{"compound": "Hf2MnFeIr2Al2", "space_group": "P-4m2", "system": "In substitutional on Ir (site 1 of 2), 1 of 8 replaced", "method": "PBEsol", "ΔE_sub [eV]": 3.32}
{"compound": "full-Heusler MnCo2Si", "system": "Ga substitutional on Si, 1 of 8 replaced", "method": "AM05", "remark": "doubtful: it includes the strain energy of another functional's geometry", "ΔE_sub [eV]": 0.83}
{"compound": "GdTlS2", "space_group": "R-3m", "system": "neutral Tl interstitial, 28-atom cell", "method": "r2SCAN", "total magnetization of the cell [μ_B]": 48, "maximum site-projected spin moment [μ_B]": 6.982}
{"compound": "In5AlP4Sb2", "space_group": "P1", "system": "Sn substitutional on In (site 1 of 5), 1 of 20 replaced", "method": "PBEsol", "remark": "doubtful", "ΔE_sub [eV]": 0.48}
{"compound": "CoCu2Al4", "space_group": "R-3m", "system": "(11-20) surface plane, 5.5 Å thick", "method": "r2SCAN", "E_surf [J/m2]": 1.37}
{"compound": "Sc2Y2As2BiSb", "space_group": "Pm", "method": "r2SCAN", "crystallographic density D_x [g/cc]": 6.125, "mean nearest-neighbour distance [angstrom]": 2.864, "average nearest-neighbor distance around Sb (CN = 6) [angstrom]": 3.016, "average nearest-neighbor distance around Bi (CN = 6) [angstrom]": 3.038}
{"compound": "wurtzite SiC", "system": "H substitutional on Si, 1 of 24 replaced", "method": "DD-RSH-CAM", "theoretical highest occupied to lowest unoccupied eigenvalue gap [eV]": 1.811, "total magnetization of the cell [μ_B]": 1, "maximum site-projected spin moment [μ_B]": 0.381}
{"compound": "MgRh2Pt", "space_group": "P4/mmm", "system": "Ru substitutional on Rh, 1 of 16 replaced", "method": "r2SCAN", "ΔE_sub [eV]": 0.78}
{"compound": "Hf10MoGe5", "space_group": "Amm2", "system": "two widely spaced dopants", "method": "OFR2", "electronic density of states near the Fermi level (within about 0.4 eV) [states/eV per atom]": 0.672}
{"compound": "V4SiSe8", "space_group": "F-43m", "system": "(001) surface plane, 5.0 Å thick", "method": "r2SCAN", "remark": "doubtful", "ionisation energy [eV]": 5.07}
{"compound": "In7GaSe5S3", "space_group": "P3m1", "system": "P substitutional on S (site 3 of 3), 1 of 12 replaced", "method": "rVV10", "total magnetization of the cell [μ_B]": 0.924, "maximum site-projected spin moment [μ_B]": 0.204}
{"compound": "stannite Cu2ZnSnSe4", "system": "Cr substitutional on Cu, 1 of 8 replaced", "method": "r2SCAN", "unit-cell parameter a [angstrom]": 5.715, "c [angstrom]": 11.49, "mean dopant-site bond length (CN = 4) [angstrom]": 2.523, "lattice volume change on a per-atom basis [%]": 1.514}
{"compound": "Cu2HfS3", "space_group": "P21/m", "method": "optB88-vdW", "remark": "doubtful: it includes the strain energy of another functional's geometry", "formation energy [eV per atom]": -1.01}
{"compound": "RbCoBiCl6", "space_group": "P312", "system": "(11-20) surface plane, 10.0 Å thick", "method": "HSE06", "ionisation energy [eV]": 7.36}
{"compound": "NaTl3Br4", "space_group": "Cmmm", "method": "PBEsol", "bulk modulus B_0 [GPa]": 21}
{"compound": "ZrIrAs", "space_group": "Imm2", "method": "PBEsol", "formation energy [eV per atom]": -0.94}
{"compound": "VIrAl2", "space_group": "Fm-3m", "system": "(110) surface plane, 8.5 Å thick", "method": "PBEsol", "E_surf [J/m2]": 2.12}
{"compound": "ZrSnSe4", "space_group": "I-4", "system": "Nb substitutional on Sn, 1 of 5 replaced", "method": "r2SCAN", "unit-cell parameter a [angstrom]": 5.977, "c [angstrom]": 11.01, "mean dopant-site bond length (CN = 4) [angstrom]": 2.423, "lattice volume change on a per-atom basis [%]": -0.562}
{"compound": "Mg11YCu", "space_group": "C2/m", "system": "Li substitutional on Mg (next to 1 Cu, 9 Mg and 2 Y), Li doping level: 2.27%", "method": "PBEsol", "remark": "doubtful", "electronic density of states near the Fermi level (within about 0.4 eV) [states/eV per atom]": 0.503}
{"compound": "CsNaTiO3", "space_group": "Cmcm", "system": "H substitutional on O (6-fold site), 1 of 18 replaced", "method": "HSE06", "unit-cell parameter a [angstrom]": 6.005, "b-axis lattice constant [angstrom]": 11.42, "c [angstrom]": 5.635, "average distance from the dopant site to its nearest neighbor [angstrom]": 1.866, "lattice volume change on a per-atom basis [%]": 0.790}
{"compound": "Ta4BiS7", "space_group": "Cm", "system": "middle dopant–dopant configuration", "method": "HSE06+D3(BJ)", "remark": "doubtful: it includes the strain energy of another functional's geometry", "pairwise interaction energy ΔE_int (positive = repulsive) [eV]": 0.051}
{"compound": "Sc2NiIn2Sn4", "space_group": "Cmmm", "system": "(100) surface plane, 4.2 Å thick", "method": "HISS", "theoretical VBM–CBM gap [eV]": 0.00}
{"compound": "KNaO", "space_group": "Cmmm", "method": "r2SCAN", "volume [Å^3/atom]": 20.6}
{"compound": "ZrPtSSe3", "space_group": "Pm", "system": "sheet, layer count 3", "method": "MS1", "remark": "doubtful", "ionisation energy [eV]": 5.14}